Computed values

With r2SCAN meta-GGA, we obtain for orthorhombic europium monosilicide (EuSi) (space group Cmcm) an elastic modulus c44 of 26.8 GPa, an elastic modulus c55 of 60.6 GPa and an elastic modulus c66 of 31.4 GPa.
With r2SCAN meta-GGA, we obtain for hexagonal Li2Sb (space group P-62c) an elastic modulus c11 of 81.7 GPa, an elastic modulus c12 of 15.6 GPa, an elastic modulus c13 of 4.8 GPa, an elastic modulus c33 of 77.3 GPa and an elastic modulus c44 of 15.0 GPa.
Calculations on orthorhombic BaSn (space group Cmcm) with r2SCAN meta-GGA yield an elastic modulus c11 of 58.0 GPa, an elastic modulus c12 of 20.2 GPa, an elastic modulus c13 of 19.0 GPa, an elastic modulus c22 of 51.6 GPa, an elastic modulus c23 of 15.0 GPa and an elastic modulus c33 of 57.4 GPa.
With r2SCAN meta-GGA, we obtain for ScHfGe4 (space group Amm2) an elastic modulus c44 of 73.4 GPa, an elastic modulus c55 of 83.2 GPa and an elastic modulus c66 of 98.5 GPa.
With r2SCAN meta-GGA, we obtain for monoclinic AgAl(SeO4)2 (space group C2/m) an elastic modulus c46 of 14.7 GPa.
Calculations on monoclinic KSmPdO3 (space group C2/m) with r2SCAN meta-GGA yield an elastic modulus c44 of 25.9 GPa, an elastic modulus c55 of 31.1 GPa, an elastic modulus c66 of 66.4 GPa, an elastic modulus c15 of 18.7 GPa, an elastic modulus c25 of 5.8 GPa and an elastic modulus c35 of 2.3 GPa.
Calculations on C2H13NO12Se2U (space group P-1) with r2SCAN+rVV10 yield an elastic modulus c11 of 49.1 GPa, an elastic modulus c12 of 15.2 GPa, an elastic modulus c13 of 18.9 GPa, an elastic modulus c22 of 36.1 GPa, an elastic modulus c23 of 10.9 GPa and an elastic modulus c33 of 78.1 GPa.
Calculations on monoclinic Mg2ZrO4 (space group C2/m) with r2SCAN meta-GGA yield an elastic modulus c44 of 75.0 GPa, an elastic modulus c55 of 82.6 GPa, an elastic modulus c66 of 52.3 GPa, an elastic modulus c15 of 12.1 GPa, an elastic modulus c25 of 3.2 GPa and an elastic modulus c35 of 17.7 GPa.
With r2SCAN meta-GGA, we obtain for PbBiVO5 (space group P-1) an elastic modulus c24 of 0.3 GPa, an elastic modulus c25 of 11.5 GPa, an elastic modulus c26 of -5.4 GPa, an elastic modulus c34 of -6.7 GPa, an elastic modulus c35 of -18.1 GPa and an elastic modulus c36 of 13.3 GPa.
Calculations on tetragonal NbRhAl2 (space group P4/mmm) with r2SCAN meta-GGA yield an elastic modulus c11 of 319 GPa, an elastic modulus c12 of 94.9 GPa, an elastic modulus c13 of 135 GPa, an elastic modulus c33 of 237 GPa, an elastic modulus c44 of 130 GPa and an elastic modulus c66 of 66.8 GPa.
With r2SCAN meta-GGA, we obtain for La2Mg4AgAu (space group Amm2) an elastic modulus c11 of 68.4 GPa, an elastic modulus c12 of 42.6 GPa, an elastic modulus c13 of 30.8 GPa, an elastic modulus c22 of 76.9 GPa, an elastic modulus c23 of 43.6 GPa and an elastic modulus c33 of 88.9 GPa.
With r2SCAN+rVV10, we obtain for triclinic C32H20Cu2Mo4N4O17 (space group P-1) an elastic modulus c45 of -0.6 GPa, an elastic modulus c46 of -8.0 GPa and an elastic modulus c56 of -4.0 GPa.
With r2SCAN meta-GGA, we obtain for tetragonal MgPd5Zn2 (space group I4/mmm) an elastic modulus c11 of 220 GPa, an elastic modulus c12 of 93.4 GPa, an elastic modulus c13 of 136 GPa, an elastic modulus c33 of 173 GPa, an elastic modulus c44 of 85.9 GPa and an elastic modulus c66 of 56.2 GPa.
With r2SCAN meta-GGA, we obtain for monoclinic Ca2Ag3Au (space group Cm) an elastic modulus c44 of 19.8 GPa, an elastic modulus c55 of 24.2 GPa, an elastic modulus c66 of 16.9 GPa, an elastic modulus c15 of 6.4 GPa, an elastic modulus c25 of 18.9 GPa and an elastic modulus c35 of 1.5 GPa.
With r2SCAN+rVV10, we obtain for tetragonal La4SiBi2 (space group I-42d) an elastic modulus c11 of 109 GPa, an elastic modulus c12 of 35.2 GPa, an elastic modulus c13 of 20.1 GPa, an elastic modulus c33 of 85.9 GPa, an elastic modulus c44 of 21.9 GPa and an elastic modulus c66 of 28.0 GPa.
With r2SCAN+rVV10, we obtain for rhombohedral YScSb2 (space group R-3m) an elastic modulus c11 of 121 GPa, an elastic modulus c12 of 36.0 GPa, an elastic modulus c13 of 49.8 GPa, an elastic modulus c33 of 107 GPa, an elastic modulus c44 of 55.9 GPa and an elastic modulus c14 of 19.9 GPa.